formula	space group	case	functional	m<sub>e</sub>* [mₑ]
monoclinic LiTaO<sub>3</sub> (lithium tantalate)	No. 12	-	LDA	1.11
Al5Sb2PAs2	Cm	-	GGA-PBE	0.34
tetragonal ZrHfGeSiO<sub>8</sub>	No. 82	-	GGA-PBE	1.64
monoclinic Zn<sub>4</sub>Mg<sub>4</sub>Te<sub>5</sub>Se<sub>3</sub>	No. 6	-	GLLB-SC	0.16
tetragonal CdTeMoO<sub>6</sub>	No. 113	-	r2SCAN+D3(BJ)	1.57
hexagonal WS<sub>2</sub> (tungsten disulfide)	No. 194	isolated sheet, 1-layer slab	GGA-PBE	0.32
monoclinic Al<sub>4</sub>InYGa<sub>4</sub>N<sub>10</sub>	No. 6	-	GGA-PBEsol	0.31
hexagonal AuK<sub>5</sub>AsP	No. 186	-	GGA-PBEsol	0.26
monoclinic AlGa<sub>2</sub>SbAs<sub>2</sub>	No. 5	-	GGA-PBE	0.05
tetragonal Pt<sub>3</sub>Ni<sub>3</sub>Zr<sub>4</sub>Hf<sub>2</sub>Ge<sub>6</sub>	No. 115	-	GGA-PBEsol	0.60
cubic ordered Sn<sub>0.375</sub>Si<sub>0.625</sub>	No. 215	-	GGA-PBEsol	0.16
orthorhombic Zn<sub>3</sub>Cd<sub>2</sub>Se<sub>4</sub>Te	No. 44	-	GGA-PBE	0.06